First-principles data

4H-SiC (0001) bearing a single OH on each uppermost Si atom, ordered monolayer of the silanetriol C11H26O4Si (O-H* + R-Si(OH)3 → O-Si(OH)2R* + H2O, R = 11-hydroxyundecyl) by optB88-vdW on rev-vdW-DF2 geometries (remark: not checked against measurements; on the hexagonally stacked one of this polytype's two terraces; the silanes aren't cross-linked; a small difference, which magnifies errors) => ΔE per added molecule (3.49 → 4.07 molecules/nm², ΔE < 0 favorable) -2.1 eV, ΔE per added molecule (4.07 → 4.88 molecules/nm², ΔE < 0 favorable) 1.9 eV
bare rutile SnO2(110), ordered monolayer of the alcohol C4H10O (R-OH → RO* + H*, R = butyl, H* on a surface anion) by rev-vdW-DF2 (remark: not checked against measurements; sensitive to the slab's thickness; a small difference, which magnifies errors; at one density or more, protons moved, so the layer isn't quite the equation's product) => ΔE per added molecule (3.11 → 4.66 molecules/nm², ΔE < 0 favorable) -1.1 eV
pristine (111) facet of Rh, ordered monolayer of the carboxylic acid C12H24O2 (R-COOH → RCOO* + ½ H2, R = undecyl) by r²SCAN+rVV10 on rev-vdW-DF2 geometries (remark: not checked against measurements; a small difference, which magnifies errors) => ΔE per added molecule (4.02 → 4.60 molecules/nm², ΔE < 0 favorable) -1.8 eV, ΔE per added molecule (4.60 → 5.36 molecules/nm², ΔE < 0 favorable) -1.5 eV
bare rutile TiO2(110), ordered monolayer of the sulfonic acid C8H18O3S (R-SO3H → RSO3* + H*, R = octyl, H* on a surface anion) by optB88-vdW on rev-vdW-DF2 geometries (remark: not checked against measurements; sensitive to the slab's thickness; a small difference, which magnifies errors; at one density or more, not every molecule is bonded to the surface; at one density or more, protons moved, so the layer isn't quite the equation's product) => ΔE per added molecule (3.49 → 5.23 molecules/nm², ΔE < 0 favorable) -1.7 eV